Computed values

1. V2Ni6Pd in C2/m: DFT (r2SCAN) real part of the relative permittivity at 633 nm -8.1, imaginary part of the dielectric function at 633 nm 56
2. Cu2GaSnTe4 in I-42m: r2SCAN+rVV10 real part of the relative permittivity at 633 nm 11, imaginary part of the dielectric function at 633 nm 8.0
3. Mg3Hg in P63/mmc: DFT (r2SCAN) real part of the relative permittivity at 633 nm -20, imaginary part of the dielectric function at 633 nm 43
4. MgPt4Zn2Ge in P4/mmm: DFT (r2SCAN) real part of the relative permittivity at 633 nm -2.8, imaginary part of the dielectric function at 633 nm 12
5. La4RhAg3 in P4/mmm: DFT (r2SCAN) real part of the relative permittivity at 633 nm 1.8, imaginary part of the dielectric function at 633 nm 13
6. Pt6Zn5Si in Immm: DFT (r2SCAN) real part of the relative permittivity at 633 nm -5.8, imaginary part of the dielectric function at 633 nm 12
7. RhPd6Zn5 in Cmmm: DFT (r2SCAN) real part of the relative permittivity at 633 nm -8.4, imaginary part of the dielectric function at 633 nm 20
8. Co2ZnC in R3m: DFT (r2SCAN) real part of the relative permittivity at 633 nm 6.3, imaginary part of the dielectric function at 633 nm 16
9. Sc4PtZn3 in Pmmm: DFT (r2SCAN) real part of the relative permittivity at 633 nm -1.4, imaginary part of the dielectric function at 633 nm 15
10. PtRhSe4 in C2/m: r2SCAN+rVV10 real part of the relative permittivity at 633 nm 7.0, imaginary part of the dielectric function at 633 nm 19
11. SrSnSi in C2/m: DFT (r2SCAN) real part of the relative permittivity at 633 nm 13, imaginary part of the dielectric function at 633 nm 14
12. Ca2Ag3Al5 in P-4m2: DFT (r2SCAN) real part of the relative permittivity at 633 nm -6.5, imaginary part of the dielectric function at 633 nm 28
13. Y3RuAl3 in C2/m: DFT (r2SCAN) real part of the relative permittivity at 633 nm -1.5, imaginary part of the dielectric function at 633 nm 15
14. Ba2Pd3AgGa4 in P-4m2: DFT (r2SCAN) real part of the relative permittivity at 633 nm -12, imaginary part of the dielectric function at 633 nm 15
15. Ba4Pt2Au5 in P2/m: DFT (r2SCAN) real part of the relative permittivity at 633 nm 1.6, imaginary part of the dielectric function at 633 nm 11
16. Y2Au in Pnma: DFT (r2SCAN) real part of the relative permittivity at 633 nm -1.2, imaginary part of the dielectric function at 633 nm 18
17. L21 SmCu2In: DFT (r2SCAN) real part of the relative permittivity at 633 nm 6.0, imaginary part of the dielectric function at 633 nm 17
18. BaMg3Sn2 in C2/m: DFT (r2SCAN) real part of the relative permittivity at 633 nm 9.2, imaginary part of the dielectric function at 633 nm 26
19. V3Fe4Al in Pmmm: DFT (r2SCAN) real part of the relative permittivity at 633 nm 2.0, imaginary part of the dielectric function at 633 nm 19
20. FeCu2Zn in P4mm: DFT (r2SCAN) real part of the relative permittivity at 633 nm -7.5, imaginary part of the dielectric function at 633 nm 11
21. BaPdZn2 in R3m: DFT (r2SCAN) real part of the relative permittivity at 633 nm -8.8, imaginary part of the dielectric function at 633 nm 9.9
22. Ti3NiAl2N in Fd-3m: DFT (r2SCAN) real part of the relative permittivity at 633 nm -0.84, imaginary part of the dielectric function at 633 nm 17
23. Sr4MgIn2 in R-3m: DFT (r2SCAN) real part of the relative permittivity at 633 nm 0.60, imaginary part of the dielectric function at 633 nm 14
24. Ca3Rh2Zn in R-3c: DFT (r2SCAN) real part of the relative permittivity at 633 nm -2.5, imaginary part of the dielectric function at 633 nm 12